DFT results

Task: estimate the DFT-PBE result for YScAlInN4 (No. 25) (remark: doubtful: it includes the strain energy of another functional's geometry).
Answer: formation energy referenced to the Pmm2 phases of YScIn2N4 and YScAl2N4 21.30 meV/atom